DFT results

compound, symmetry, case, method, electron affinity [eV]
pyrite-type MgTe2, Pa-3, "(110) surface, 7.4 Å film", HSE06@PBE, 3.57